With DFT-LDA, we obtain for vacancy-compensated Sr-doped Hf0.5Zr0.5O2 in the antipolar Pbca structure, 3.12% Sr on cation sites, 1.56% V_O on O sites (εxx = εyy = -3% referred to the polar phase's (111) plane, this phase's own lowest-energy orientation, one SQS realization, Zr16Hf15SrO63) (remark: not checked against measurements) a shortest edge of the pseudocubic cell of 4.930 Å, a middle edge of the pseudocubic cell of 4.998 Å and a longest edge of the pseudocubic cell of 5.143 Å.

With DD-r2SCAN, we obtain for the Li_Mg–Ti_Mg center in MgO (No. 225) (most stable geometry for each charge state) (remark: not checked against measurements) a lowest principal value of the elastic dipole (positive if it expands the crystal) (charge +1, Fermi level at the valence band top) of -0.8 eV, a middle principal value of the elastic dipole (positive if it expands the crystal) (charge +1, Fermi level at the valence band top) of 0.0 eV and a highest principal value of the elastic dipole (positive if it expands the crystal) (charge +1, Fermi level at the valence band top) of 0.6 eV.

With DD-PBE0 on HSE06 geometries, we obtain for the Be_Si–H_i center in 4H-SiC (No. 186) (4H polytype, charge 0, spin 1/2, on the quasi-cubic site of Si, about C1 symmetry, nucleus: Be with 1 H at 1.65 Å and 3 C at 1.74 to 1.93 Å, part of the defect, 1.93 Å from the atom with the most spin) an isotropic ⁹Be hyperfine coupling a of 3.89 MHz, an axial ⁹Be hyperfine coupling b (A∥ = a + 2b) of -1.47 MHz, a quadrupole coupling eQVzz/h of ⁹Be of 1.97 MHz and a net spin on the atom (in its Voronoi cell) of 0.043 electrons.

Calculations on CH3CH2C adsorbed on Si-terminated Mo5Si3(110) with optB88-vdW//rev-vdW-DF2 (remark: the same calculation in rev-vdW-DF2 missed its lab check) yield a formation energy (against CH4(g) and H2(g)) of 1.86 eV.

Calculations on the N_O–Sn_Hf center in monoclinic HfO2 (charge +2, spin 1/2, on the O site with 3 Hf at a mean 2.08 Å, about C1 symmetry, nucleus: O with 3 Hf at 2.05 to 2.11 Å, 2.71 Å from the atom with the most spin) with r2SCAN on HSE06 geometries (remark: in a test radical the isotropic part was over 25% off the all-electron value) yield an isotropic ¹⁷O hyperfine coupling a of -10.4 MHz and an axial ¹⁷O hyperfine coupling b (A∥ = a + 2b) of -5.47 MHz.

Calculations on the point defect Ir_Ti in rutile TiO2 (total magnetic moment 1 μB for q = 0 and 0 μB for q = -1) with HISS (remark: depends on the cell's size; such values missed their lab check) yield a relaxation energy (charge 0, from the geometry of charge -1) of 0.76 eV, a Huang Rhys factor (charge 0, from the geometry of charge -1) of 11, an effective phonon energy (charge 0, along the 0/-1 configuration coordinate) of 60 meV, a relaxation energy (charge -1, from the geometry of charge 0) of 0.75 eV, a Huang Rhys factor (charge -1, from the geometry of charge 0) of 11 and an effective phonon energy (charge -1, along the 0/-1 configuration coordinate) of 59 meV.

With ωB97M-V//ωB97X-D3(BJ), we obtain for the gas-phase dissociation Zr(OMe)4(NHMe2)⁺ (in loosely held pieces) → Zr(OMe)3(NHMe2)⁺ + OCH3 (remark: not checked against measurements; DFT may falsely share the charge between the ion's pieces) a dissociation energy at 0 K of 1.19 eV.

Calculations on Si-site Ga near the a-SiO2/a-InGaZnO4 interface (at a depth of 5.7 Å in amorphous SiO2 from interface 2, 4-fold coordinated by O) with HSE06 hybrid DFT (remark: one site in one model; involves a charge at which the stack's own anions bond to each other; this method missed its lab check) yield an effective correlation energy U (charge 0) of -0.54 eV.

With r2SCAN meta-GGA, we obtain for a Ga atom (bonded to 4 O; to 5 O without the defect; 2.39 Å from the defect) at an O vacancy holding one H (charge +1; as H on metal; the missing O was bonded to 2 In and 2 Ga; nearest metals Ga at 2.1 Å, In at 2.2 Å, Ga at 2.4 Å, In at 2.9 Å and In at 3.4 Å) in In-Ga-O in the amorphous phase (In:Ga at. ratio 1:1) (remark: such values missed their lab check; a learned potential made the glass; the structure isn't a minimum in HSE06) a quadrupole coupling C_Q of ⁷¹Ga of 13.4 MHz and a field-gradient asymmetry η of 0.84.

With RPBE on r2SCAN geometries, we obtain for Fe on N's site in HfN (Fm-3m) (remark: not checked against measurements) a solution energy (against bulk Fe and N2) of 5.32 eV.

Calculations on an extra Sn atom in amorphous SiO2 with one OH group to six Si (charge 0, mean over cells' lowest sites) with HSE06 on r2SCAN geometries (remark: not checked against measurements; the glass is a bond-switching model) yield a solution energy (against a free Sn atom) of -1.80 eV.

Calculations on an O atom (bonded to 2 Ga and 1 Zn; to 2 Ga and 2 Zn without the defect; 3.10 Å from the defect) at interstitial H (charge -1; as H on metal; nearest metals Zn at 1.7 Å, Ga at 1.7 Å, Ga at 3.2 Å, Ga at 3.3 Å and Ga at 3.4 Å) in Ga-Zn-O in the amorphous phase (Ga:Zn at. ratio 2:1) with HSE06 on r2SCAN geometries (remark: such values missed their lab check; a learned potential made the glass; usually not the lowest form at this charge; includes a lasting rearrangement of the glass) yield a quadrupole coupling C_Q of ¹⁷O of 4.77 MHz.